Calculated properties

compound; system; method; remark; result
reconstructed, unterminated β-Si3N4(0001) slab; one impact of a neutral 5 eV O atom, incidence ⊥ surface, N 1.78 Å off the incident axis at depth 0.8 Å, Si 0.46 Å off it at depth 1.9 Å, slab T = 0 K, depth from the top host atom (+ below, − above); r²SCAN molecular dynamics; "the total energy wasn't well conserved; one trajectory, not a mean"; "net potential-energy increase ΔEp after 54.7 fs 1.42 eV; net potential-energy increase ΔEp after 68.2 fs 0.23 eV; net potential-energy increase ΔEp after 82.1 fs 0.46 eV; net potential-energy increase ΔEp after 103.3 fs 0.14 eV; net potential-energy increase ΔEp after 165 fs 0.09 eV; net potential-energy increase ΔEp after 207.1 fs 0.05 eV"
clean monoclinic HfO2(-111) surface; one impact of a neutral 25 eV Kr atom, incidence ⊥ surface, O 0.80 Å off the incident axis at depth 1.2 Å, Hf 1.59 Å off it at depth 1.2 Å, slab T = 0 K, depth from the top host atom (+ below, − above); r²SCAN molecular dynamics; one trajectory, not a mean; "net potential-energy increase ΔEp after 1.3 fs -0.04 eV; net potential-energy increase ΔEp after 9.8 fs -0.06 eV; net potential-energy increase ΔEp after 18.4 fs 0.11 eV; net potential-energy increase ΔEp after 27 fs 1.37 eV; net potential-energy increase ΔEp after 35.7 fs 5.84 eV; net potential-energy increase ΔEp after 47.2 fs 12.32 eV"